Calculated properties

the reaction Ni(EtCp)* + H* → Ni* + EtCpH* on Al-terminated NiAl(100), EtCpH: 1-ethylcyclopentadiene
functional: optB88-vdW//rev-vdW-DF2
remark: this method puts whole depositions too far uphill
ΔE_rxn (species adsorbed separately): 0.06 eV

H atom transfer from adsorbed CH₃OH to the Al-terminated Ni₂Al₃(101̄1) surface, leaving CH₃O*
functional: rev-vdW-DF2
remark: not checked against measurements
ΔE_rxn (species adsorbed separately): -1.48 eV

SiF* dissociation to F* and Si* on CoSi₂(110) with mixed Co/Si termination
functional: RPBE//rev-vdW-DF2
remark: not checked against measurements
ΔE_rxn (species adsorbed separately): 0.66 eV

(101)-oriented alpha-cristobalite SiO₂ with a silanol number of 4.9 OH/nm2 (all single silanols), reaction O-Hf(OiPr)3* → O-Hf(OH)(OiPr)2* + MeCH=CH2 (alkene elimination; following O-H* + Hf(OiPr)4 → O-Hf(OiPr)3* + iPrOH; the grafted Hf is bonded to one O and one OH of the surface), slab area 1.63 nm² per cell
functional: HSE06-D3(BJ)//r2SCAN+rVV10 with a ωB97M-V cluster correction
remark: not checked against measurements
reaction energy to the separated products: 0.97 eV
reaction energy to the adsorbed products, before desorption: 0.44 eV
energy of desorption of the volatile reaction product: 0.53 eV

surface reaction Ni(CH₂CHCH₂)₂* + H* → Ni(CH₂CHCH₂)* + CH₃CHCH₂* on NiSi(010) (setting b < a < c) with a mixed Ni/Si surface termination
functional: r2SCAN+rVV10//rev-vdW-DF2
remark: this method puts whole depositions too far uphill
ΔE_rxn (species adsorbed separately): -1.31 eV

surface reaction HCOOH_ads → COOH_ads + H_ads on Mo(110) with 5.3 × 10¹⁴ cm⁻² of preadsorbed I, cell cross-section 1.12 nm^2
functional: optB88-vdW//rev-vdW-DF2
remark: not checked against measurements
ΔE_rxn (species adsorbed separately): -0.51 eV

the reaction MoP* → Mo* + P* on Mo/N-terminated β-Mo2N(001)
functional: r2SCAN+rVV10//rev-vdW-DF2
remark: this method puts whole depositions too far uphill
ΔE_rxn (species adsorbed separately): 0.22 eV

detachment of acac from SiH₂ in SiH₂OC(CH₃)(CHC(CH₃)(O))* on Ru(101̄1), with both fragments remaining adsorbed, acac: acetylacetonate
functional: optB88-vdW//rev-vdW-DF2
remark: not checked against measurements
ΔE_rxn (species adsorbed separately): -0.59 eV

OSG (SiCOH) with one methyl group per three Si atoms (modeled as Si₃₀C₁₀O₅₅H₃₀), reaction Si-O + H2S → Si-SH + H-O of one molecule with one Si-O bond, attack on Si bonded to 4 O, cleaving one typical 1.62 Å bond to O that bridges 2 Si at 137°
functional: rev-vdW-DF2 on r2SCAN+rVV10 geometries
remark: the same calculation in r2SCAN+rVV10 missed its lab check on reaction energies; the glass is a bond-switching model; the attacked bond doesn't fully break
ΔE_rxn (vs. free molecule + empty glass, negative = favourable): 1.53 eV

AlH(CH₃)₂* + RuF₅* -> AlH(CH₃)₂F* + RuF₄* on Al/Ru-terminated RuAl (110)
functional: optB88-vdW//rev-vdW-DF2
remark: this method puts whole depositions too far uphill
ΔE_rxn (species adsorbed separately): -1.08 eV

forward step Ta(N(CH₃)₂)4(NH₃)* → Ta(N(CH₃)₂)4(NH₂)* + H* over ε-phase TaN(101̄1), N-terminated
functional: r2SCAN+rVV10//rev-vdW-DF2
remark: this method puts whole depositions too far uphill
ΔE_rxn (species adsorbed separately): -1.77 eV

reaction Al(CH3CH(CH2)CH3)2(Me-amd)* → Al(CH3CH(CH2)CH3)(Me-amd)* + CH3CH(CH2)CH3* on Al/Cu-terminated η2-CuAl(001) (axes b < c < a), Me-amd: N,N'-dimethylacetamidinate
functional: r2SCAN+rVV10//rev-vdW-DF2
remark: this method puts whole depositions too far uphill
ΔE_rxn (species adsorbed separately): -1.02 eV

the reaction SiF* + H* → HF* + Si* on Rh(100)
functional: optB88-vdW//rev-vdW-DF2
remark: not checked against measurements
ΔE_rxn (species adsorbed separately): 1.89 eV

As₂Se₃ glass, reaction As-Se + HF → As-F + H-Se of one molecule with one As-Se bond, scission of one 2.43 Å bond chosen for its low-energy product, with 3 Se around the attacked arsenic and 2 As subtending 88° at the leaving selenium
functional: PBE0-D3(BJ) on r2SCAN+rVV10 geometries
remark: the same calculation in r2SCAN+rVV10 missed its lab check on reaction energies; a learned potential made the glass
ΔE_rxn (vs. free molecule + empty glass, negative = favourable): 0.13 eV

α-AlF₃(011̄2) carrying one AlF₃ adspecies, ligand transfer F* + TiCl4 → Cl* + TiFCl3, which hands Cl to the added Al atom (originally bonded to 5 F; already with 2 Cl in place of as many F), 1.92 nm^2 surface supercell
functional: rev-vdW-DF2//r2SCAN+rVV10
remark: not checked against measurements; other bonds change too
ΔE_rxn (separated reactants → adsorbed products, before desorption): -0.96 eV

H elimination from adsorbed SiH₄ to adsorbed SiH₃ on Si-terminated PtSi(011) (lattice axes b < a < c) carrying 6.3 Cl/nm², cell cross-section 1.58 nm^2
functional: r2SCAN+rVV10//rev-vdW-DF2
remark: not checked against measurements; the surface itself rearranges
ΔE_rxn (species adsorbed separately): -0.23 eV

boron-doped amorphous silica (4 B per 15 Si, Si₃₀B₈O₇₂ supercell), reaction Si-O + NH3 → Si-NH2 + H-O of one molecule with one Si-O bond, at one 1.63 Å bond picked for a low transition state and for a low product, with the attacked Si bonded to 4 O, and the leaving O to 1 B and 1 Si at an angle of 137° to the bond
functional: r2SCAN on r2SCAN+rVV10 geometries
remark: the same calculation in r2SCAN+rVV10 missed its lab check on reaction energies; the glass is a bond-switching model
ΔE_rxn (vs. free molecule + empty glass, negative = favourable): -0.12 eV

hydroxylated HfO₂(1̄11) (monoclinic) with 2.3 terminal OH, 2.3 bridging OH and 2.3 H₂O per square nanometre, reaction O-H* + SiH2(NEt2)2 → O-SiH2(NEt2)* + HNEt2 (first ligand exchange), periodic surface cell, 1.31 nm²
functional: r2SCAN+rVV10
remark: not checked against measurements; other bonds change too
E_rxn (separated products vs. separated reactants): -0.42 eV
ΔE_rxn from the separated reactants to the adsorbed products, prior to desorption: -0.84 eV
desorption energy of the volatile product: 0.41 eV

step Al(CH₃)₂Cl* + ZrI₄* → Al(CH₃)₂ClI* + ZrI₃* on ZrAl₃(110) (D0_23 structure, Al-terminated)
functional: RPBE//rev-vdW-DF2
remark: this method puts whole depositions too far uphill
ΔE_rxn (species adsorbed separately): 0.21 eV

reaction Ni(tmeda)* → Ni* + tmeda* on Si-terminated NiSi2(111) precovered with 15.6 Ni per nm², 1.15 nm² cell, tmeda: tetramethylethylenediamine
functional: r2SCAN+rVV10//rev-vdW-DF2
remark: this method puts whole depositions too far uphill
ΔE_rxn (species adsorbed separately): -0.04 eV

elementary step CH₃NN* + * → CH₂NN* + H* on Pt(111)
functional: RPBE//rev-vdW-DF2
remark: not checked against measurements
ΔE_rxn (species adsorbed separately): 0.31 eV

LaAlO₃ glass, reaction La-O + H2 → La-H + H-O of one molecule with one La-O bond, single reaction site chosen for low E_product, 2.22 Å bond, first shell of attacked La: 6 O, of leaving O: 3 La, θ at O = 118° and 127° relative to the bond
functional: r2SCAN on r2SCAN+rVV10 geometries
remark: the same calculation in r2SCAN+rVV10 missed its lab check on reaction energies; a learned potential made the glass; the search is unsure in glasses with a metal; the attacked bond doesn't fully break
ΔE_rxn (vs. free molecule + empty glass, negative = favourable): -0.09 eV

dissociation of adsorbed HBr into Br and H on the mixed Al/Sc-terminated (111) surface of Al₃Sc at a precoverage of 8.6 Br per nm², cell cross-section 1.16 nm^2
functional: optB88-vdW//rev-vdW-DF2
remark: not checked against measurements
ΔE_rxn (species adsorbed separately): -0.50 eV

amorphous C₉₆H₅₄ (a-C:H, [H] = 36 at.%), reaction C=C + HCl → C(Cl)-CH of one molecule with one C=C bond, lowest among the bonds of this kind examined
functional: PBE0-D3(BJ) on r2SCAN+rVV10 geometries
remark: the same calculation in r2SCAN+rVV10 missed its lab check on reaction energies; the glass is a bond-switching model
ΔE_rxn (vs. free molecule + empty glass, negative = favourable): -1.70 eV

the reaction CF3C(O)2CHC(CF3)O* → hfac* + O* on Ir(100), hfac: hexafluoroacetylacetonate
functional: RPBE//rev-vdW-DF2
remark: not checked against measurements
ΔE_rxn (species adsorbed separately): -0.72 eV

MgF₂ (110), ligand transfer F* + AlCl(CH3)2 → Cl* + AlF(CH3)2, which hands Cl to a top Mg atom (originally bonded to 5 F), 1.58 nm^2 surface supercell
functional: r2SCAN+rVV10
remark: not checked against measurements; the ligand ends on another atom
reaction energy at infinite separation of both reactants and products: 0.13 eV

H-terminated Si(110) (one H per surface Si atom), etch step (*Si)(*SiH)2SiH + H(g) → Si-H-Si, with the radical bridging the two atoms whose bond has parted (H• breaking the Si-Si chain bond), supercell cross-section 1.25 nm²
functional: r2SCAN+rVV10
remark: not checked against measurements
reaction energy from separated reactants to product: -0.48 eV

reaction SiH₃Cl* → SiH₃* + Cl* on Si-terminated TaSi₂(101̄2) precovered with 3.9 N(CH₃)₂ per nm², cell cross-section 1.53 nm^2
functional: r2SCAN+rVV10//rev-vdW-DF2
remark: not checked against measurements; a pose with a barely broken bond is lower; an adsorbed state may be short-lived; the surface itself rearranges; the layer rearranges into a higher form than its reference, and a lower one may exist
ΔE_rxn (species adsorbed separately): -0.68 eV

hydrogenated a-Si containing 10 atomic percent hydrogen (represented by H₁₂Si₁₀₈), reaction Si-Si + CH3OH → Si-OCH3 + H-Si of one molecule with one Si-Si bond, one typical bond, r = 2.38 Å, CN = 4 for the attacked Si and 4 for the leaving Si, all neighbors Si, leaving-atom angles to the bond 96°/110°/131°
functional: rev-vdW-DF2 on r2SCAN+rVV10 geometries
remark: the same calculation in r2SCAN+rVV10 missed its lab check on reaction energies; a learned potential made the glass; some cells of the glass have a lower form; the search may have missed a lower form
ΔE_rxn (vs. free molecule + empty glass, negative = favourable): 1.78 eV

Br loss from SiH₂Br₂* to give SiH₂Br* and Br* on the Si-terminated (210) facet of HfSi (axis convention b < c < a)
functional: r2SCAN+rVV10//rev-vdW-DF2
remark: not checked against measurements
ΔE_rxn (species adsorbed separately): -0.51 eV

reaction Hf(cyclo[CCHCHCHCH])Cp(NH)Cl* → Hf(cyclo[CCHCHCHCH])Cp(NH)* + Cl* on Hf/N-terminated HfN(100)
functional: rev-vdW-DF2
remark: this method puts whole depositions too far uphill
ΔE_rxn (species adsorbed separately): -0.43 eV

otherwise clean InP(110), reaction H* + H* → H2(g) (recombinative desorption) at two top atoms that face each other across a trough (In-H and P-H), 1.47 nm² cell
functional: HSE06-D3(BJ)//r2SCAN+rVV10
remark: not checked against measurements
reaction energy to the separated products: -0.02 eV
reaction energy to the adsorbed products, before desorption: -0.14 eV
desorption energy of the volatile product: 0.12 eV